{"compound": "SnCl4·(CH3)2NNH2 adduct preceding gas-phase protolysis to Sn(CH3N(CH3)NH)Cl3 and HCl", "system": "multiplicity = 1", "method": "r2SCAN-D4//ωB97X-D3(BJ)", "remark": "not checked against measurements", "H_rel (298 K, separated reactants as zero) [kJ/mol]": -83.6}
{"compound": "the product complex of the gas-phase abstraction Cu(hfac)(cod) + OH → Cu(cyclo[CH2CH2CHCHCH2CHCHCH])(hfac) + H2O", "system": "doublet; cod: 1,5-cyclooctadiene, hfac: hexafluoroacetylacetonate", "method": "ωB97M-V//ωB97X-D3(BJ)", "remark": "not checked against measurements", "H_rel (298 K, separated reactants as zero) [kJ/mol]": -157.7}
{"compound": "product complex for the gas-phase abstraction reaction B(CH3)3 + NH2 → B(CH2)(CH3)2 + NH3", "system": "S = 1/2", "method": "r2SCAN-D4//ωB97X-D3(BJ)", "remark": "not checked against measurements", "H_rel (298 K, separated reactants as zero) [kJ/mol]": -87.7}
{"compound": "product complex of the gas-phase ligand exchange Cu(dmap)2 + AlCl3 → Cu(dmap)Cl + Al(dmap)Cl2", "system": "doublet; dmap: 1-dimethylamino-2-propoxide", "method": "ωB97M-V//ωB97X-D3(BJ)", "remark": "not checked against measurements", "H_rel (298 K, separated reactants as zero) [kJ/mol]": -330.4}
{"compound": "product complex of the gas-phase ligand exchange BH(CH3)2 + BH3 → BH2CH3 + BH2CH3", "system": "multiplicity = 1", "method": "PW6B95-D3(BJ)//ωB97X-D3(BJ)", "remark": "not checked against measurements", "H_rel (298 K, separated reactants as zero) [kJ/mol]": -145.6}
{"compound": "entrance complex for the Co(PF3)4 + H2 abstraction channel of the gas-phase H + CoH(PF3)4 reaction", "system": "S = 1/2", "method": "ωB97M-V//ωB97X-D3(BJ) (ωB97X-V for some structures)", "remark": "not checked against measurements", "H_rel (298 K, separated reactants as zero) [kJ/mol]": -82.1}
{"compound": "the product complex of the gas-phase silylation Co(acac)2 + SiH2Cl2 → Co(SiHCl2)(acac) + Hacac", "system": "quartet; Hacac: acetylacetone (enol), acac: acetylacetonate", "method": "r2SCAN-D4//ωB97X-D3(BJ)", "remark": "not checked against measurements", "H_rel (298 K, separated reactants as zero) [kJ/mol]": 49.5}
{"compound": "the reactant complex of the gas-phase protolysis RhF6 + HCl → RhClF5 + HF", "system": "quartet", "method": "r2SCAN-D4//ωB97X-D3(BJ)", "remark": "not checked against measurements", "H_rel (298 K, separated reactants as zero) [kJ/mol]": 43.7}
{"compound": "entrance-channel complex of the gas-phase HfH(CH3O)3 + AlH3 → HfH2(CH3O)2 + AlH2(CH3O) exchange reaction", "system": "multiplicity = 1", "method": "r2SCAN-D4//ωB97X-D3(BJ)", "remark": "not checked against measurements", "H_rel (298 K, separated reactants as zero) [kJ/mol]": -139.0}
{"compound": "post-reaction complex of the gas-phase protolysis RhCl2I + HI → RhClI2 + HCl", "system": "on the triplet surface", "method": "PBE0-D3(BJ)//ωB97X-D3(BJ)", "remark": "not checked against measurements", "H_rel (298 K, separated reactants as zero) [kJ/mol]": -79.8}
{"compound": "the reactant complex of the gas-phase protolysis Ta(CH3)Cl2F2 + HF → TaCl2F3 + CH4", "system": "singlet", "method": "r2SCAN-D4//ωB97X-D3(BJ)", "remark": "not checked against measurements", "H_rel (298 K, separated reactants as zero) [kJ/mol]": -23.1}
{"compound": "product complex of the gas-phase protolysis Ru(EtCp)(dmpd) + HI → Ru(dmpd)I + EtCpH", "system": "singlet; EtCpH: 1-ethylcyclopentadiene, dmpd: 2,4-dimethylpentadienyl", "method": "PW6B95-D3(BJ)//ωB97X-D3(BJ)", "remark": "not checked against measurements", "H_rel (298 K, separated reactants as zero) [kJ/mol]": -20.3}
{"compound": "reactant complex of the gas-phase abstraction Ru(dmbd)(CO)3 + F → Ru(CH3C(CH2)C(CH2)CH2)(CO)3 + HF", "system": "doublet; dmbd: 2,3-dimethylbutadiene", "method": "PW6B95-D3(BJ)//ωB97X-D3(BJ)", "remark": "not checked against measurements", "H_rel (298 K, separated reactants as zero) [kJ/mol]": -192.6}
{"compound": "product complex of the gas-phase ligand exchange BBr3 + Al(N(CH3)2)3 → BBr2N(CH3)2 + Al(N(CH3)2)2Br", "system": "multiplicity = 1", "method": "ωB97M-V//ωB97X-D3(BJ)", "remark": "not checked against measurements", "H_rel (298 K, separated reactants as zero) [kJ/mol]": -316.5}
{"compound": "Ti(CH3O)2Br2···CH3OH precursor complex on the gas-phase protolysis pathway to Ti(CH3O)3Br + HBr", "system": "multiplicity = 1", "method": "r2SCAN-D4//ωB97X-D3(BJ)", "remark": "not checked against measurements", "H_rel (298 K, separated reactants as zero) [kJ/mol]": -52.4}
{"compound": "reactant complex of the gas-phase protolysis Si(CH3)3(N(CH3)2) + CH3CH2OH → Si(CH3)2(N(CH3)2)(OCH2CH3) + CH4", "system": "multiplicity = 1", "method": "ωB97M-V//ωB97X-D3(BJ)", "remark": "not checked against measurements", "H_rel (298 K, separated reactants as zero) [kJ/mol]": -29.0}